First-principles data

## ZnBeTe2 (Pmn2_1, no. 31)
r2SCAN+SOC results
volume per atom: 25.5 Å³ per atom